Calculated properties

We ran PBEsol+DMFT on GaCoFe in I4mm, #107 and found that its largest long-lived d-shell local moment in the paramagnetic state is 1.726 Bohr magnetons and its largest instantaneous d-shell moment m_inst is 2.277 Bohr magnetons.
We ran GGA-PBEsol on Zn at the Ga position (Zn_Ga) in GaNiPd in P4/nmm, #129 (1 of 8 replaced) and found that its substitutional energy is 0.90 eV.
We ran r²SCAN on a neutral C interstitial in La3YGa4 in P4/mmm (32-atom cell, from the pure elements) and found that its formation energy is 0.12 eV.
When the (100) ordered Sr0.5Ca0.5TiO3 surface in I-42m, #121 (film thickness 5.4 Å) is calculated with LDA+U, the conduction band minimum below the vacuum level is 2.23 eV.
When the (100) GaRhLa surface in P4/nmm, #129 (film thickness 10.7 Å) is calculated with HSE, the workfunction is 3.21 eV.
When the (0001) Co3Ti surface in P63/mmc, #194 (film thickness 18.5 Å) is calculated with GGA-PBEsol, the average nearest-neighbor distance is 2.460 Å, the height difference between the highest and lowest nuclei in the film is 16.40 Å and the smallest interatomic separation is 2.422 Å.
When a thin film exposing the (100) face of MoTa4 (~11 Å thick ({210} of the parent cubic lattice), outermost Ta replaced by Ni) is calculated with WC, the workfunction is 4.06 eV.
When C at the Se position (C_Se) in ZnSe (dopant: C, 6.25%) is calculated with r²SCAN, the a is 5.596 Å, the average distance from the dopant site to its 4 nearest neighbors is 1.993 Å and the change in average atomic volume is -3.641 %.
We ran HSE on a neutral P-on-vanadium antisite (P_V) (site 2 of 2) in VPO4F in P-1, #2 (28-atom simulation cell) and found that its theoretical energy gap between occupied and unoccupied states is 0.781 eV, its total magnetic moment per cell is 4 Bohr magnetons and its highest spin moment of any atom is 1.598 Bohr magnetons.
We ran GFN1-xTB (tight binding) on Ni at the Nb position (Ni_Nb) in 2H-NbS2 in P63/mmc, #194 (1 of 8 replaced) (remark: doubtful: it relaxed to a cell whose proportions differ from the given one's by over 8%) and found that its electronic DOS in a window of about ±0.4 eV centered on the Fermi energy is 0.808 states/eV per atom.
When the (001) Bi4ScMg2Ba2 surface in C2/m, #12 (film thickness 21.6 Å) is calculated with GGA-PBEsol, the theoretical band gap is 0.00 eV.
When the (0001) Co3Ta surface in P63/mmc, #194 (film thickness 8.2 Å) is calculated with PBEsol+DMFT, the largest long-lived d-shell local moment in the paramagnetic state is 0.550 Bohr magnetons, the largest instantaneous d-shell moment m_inst is 1.522 Bohr magnetons and the quasiparticle mass enhancement is 1.731.
We ran r²SCAN on the (110) Co3Fe2Mn surface in P4/mmm, #123 (film thickness 8.0 Å) and found that its workfunction is 4.82 eV.
We ran r2SCAN+D3(BJ) on the (111) ReRb2Cl6 surface in Fm-3m, #225 (film thickness 11.5 Å) (remark: not the ground state) and found that its magnetic moment per atom is 0.33 Bohr magnetons per atom.
When AlMo2Nb2C3 in P63/mmc, #194 is calculated with SevenNet-l3i5 (machine-learned potential), the stiffness matrix element C44 is 115.1 GPa and the VRH Poisson's ratio is 0.293.
When Re substituting for Mg in orthorhombic MgSiN2 in Pna21 (12.5% Re) is calculated with r2SCAN+D3(BJ)-ATM, the total magnetic moment per cell is 1 Bohr magnetons.
We ran vdW-DF-cx on AlPt2ScCa in I-4m2, #119 and found that its electronic DOS in a window of about ±0.2 eV centered on the Fermi energy is 0.551 states/eV per atom.
When the (11-20) surface of In2Ga2PSb3 in R-3m (4.0 Å film) is calculated with r²SCAN, the surface energy is 0.25 J m-2.
We ran rMS-RPBEl on a neutral W-on-Rh antisite (W_Rh) (next to 10 Rh and 2 W) in Rh5W in P-62m, #189 (36-atom simulation cell) and found that its electronic DOS in a window of about ±0.4 eV centered on the Fermi energy is 0.955 states/eV per atom.
We ran DFT-LDA on CdZn4SeS3Te in C2 and found that its conduction-band effective mass is 0.10 m0.
When CoRuNb in P63/mmc, #194 is calculated with MACE-MPA-0 (machine-learned potential) (remark: without LO-TO splitting), the maximum zone-center phonon frequency (no LO-TO splitting) is 225 cm^-1.
We ran GGA-PBEsol on the (11-20) BiCaBa2O6 surface in R-3, #148 (film thickness 6.1 Å) and found that its theoretical band gap is 0.00 eV.
We ran HSE on BiCdS2Cl in C2/m, #12 and found that its theoretical widest DOS gap near the Fermi level E_F is 2.615 eV and its theoretical energy gap between occupied and unoccupied states is 2.615 eV.
When C at the N position (C_N) (6-fold site) in MnMg3N3 in Cmcm, #63 (1 of 12 replaced) is calculated with HSE, the theoretical widest DOS gap near the Fermi level E_F is 1.395 eV, the theoretical energy gap between occupied and unoccupied states is 1.395 eV, the total magnetic moment per cell is 1 Bohr magnetons and the highest spin moment of any atom is 1.847 Bohr magnetons.